DFT results

We ran LDA (VWN) on ScPrSb (space group I4/mmm, no. 139) and found that its net magnetic moment is 1.11 μB/atom.
We ran r²SCAN on Sn2Ge3 (space group R3m) and found that its formation energy is 0.04 eV/atom.
We ran r²SCAN on MnTa2 (space group I4/mmm, no. 139) and found that its volume is 15.5 Å³/atom.
We ran M06-2X on ordered MgMnS1.5Se0.5 (space group Cm, no. 8) and found that its net magnetic moment is 0.00 μB/atom.
We ran GGA-PBEsol on TiTe3 (space group P4/mmm, no. 123) and found that its net magnetic moment is 0.49 μB/atom.
When ordered Mg2Sc3Hf0.5Zr0.5 (space group I4/mmm, no. 139) (+2% (001) biaxial strain, out-of-plane dimension fixed) is calculated with HSE, the density of states within about 0.4 eV of the Fermi level is 0.750 states/eV per atom, the energy relative to the unstrained cell is 7.400 meV/atom and the mean in-plane stress, positive in tension is 2.423 GPa.
We ran r²SCAN+rVV10 on Al3Ga4N7 (space group R3m, no. 160) and found that its theoretical smallest direct gap is 2.796 eV.
We ran HSE on In6P4AsSb (space group P3m1) (-3% biaxial strain in the (0001) plane) and found that its theoretical band gap is 0.00 eV.
When Ni9Mn2Hf (space group I4/mmm, no. 139) (I4/mmm site ordering, fraction of unlike pairs = 67%) is calculated with PET-OMat-S (machine-learned potential), the transverse speed of sound in a polycrystal is 2.997 km/s and the elastic Debye temperature is 437.1 K.
We ran HSE on chalcopyrite CdGeP2 and found that its theoretical band gap is 1.72 eV. As measured, it has a band gap of 1.8 eV.
When ordered Ta0.5Nb0.5S4 (space group P422, no. 89) is calculated with r²SCAN, the density is 4.689 g/cm³, the mean distance to the nearest neighbour is 2.239 Å, the lattice constant a is 5.527 Å, the lattice constant c is 6.149 Å and the mean distance from the S site to its 5 nearest neighbours is 2.622 Å.
We ran HSE06+BSE on ZnN6 (space group C2, no. 5) and found that its binding energy of the lowest direct exciton is 2.626 eV and its energy of the lowest bright exciton is 4.211 eV.
When ordered Cd0.5Mg0.5Se (space group Cmc21, no. 36) is calculated with GGA-PBEsol (remark: doubtful), the hole mass (harmonic mean over directions) is 0.442 m_e.
We ran N12 on In5BeO8 (space group F-43m, no. 216) and found that its density of states within about 0.4 eV of the Fermi level is 0.117 states/eV per atom.
When HfTiZr4Si4 (space group P4/m) (+2% biaxial strain in the (001) plane) is calculated with HSE03, the volume is 18.4 Å³/atom.
When TiPbAs2O8 (space group C2/m, no. 12) is calculated with r²SCAN, the volume is 14.0 Å³/atom.
When ordered BaSn0.5Ge0.5O3 (space group P4/mmm, no. 123) is calculated with rigid-ion Morse (force field) (remark: without LO-TO splitting), the highest zone-center phonon frequency is 708 cm-1.
When B2 CoSi (ISPIN = 1) is calculated with WC, the density of states within about 0.4 eV of the Fermi level is 0.909 states/eV per atom.
We ran DFT-LDA on Pt3Al3Ti2 (space group R-3m, no. 166) (remark: doubtful: it includes the strain energy of another functional's geometry) and found that its formation energy is -0.74 eV/atom.
When Bi2CoBa (space group Cmcm, no. 63) is calculated with GGA-PBEsol, the formation energy is -0.36 eV/atom.
We ran PET-OMat-S+D3(BJ) (machine-learned potential) on CFN (space group I4mm, no. 107) (at 4 GPa) and found that its volume is 13.0 Å³/atom.
We ran rev-vdW-DF2 on Cu2V2Se3S3 (space group Pm) and found that its volume is 17.9 Å³/atom.
When SnAu14Mn (space group P4/mmm, no. 123) is calculated with MACE-MPA-0 (machine-learned potential), the elastic constant C44 is 23.72 GPa, the Poisson's ratio (Hill average) is 0.438, the longitudinal speed of sound in a polycrystal is 2.917 km/s, the transverse speed of sound in a polycrystal is 0.972 km/s and the elastic Debye temperature is 124.9 K.
When PtMnSe3S (space group Pm, no. 6) (↑↑↓ spin order) is calculated with TASK, the density of states within about 0.4 eV of the Fermi level is 0.247 states/eV per atom, the spin polarisation near the Fermi level is 22.48 % and the largest spin moment on one atom is 3.634 μB.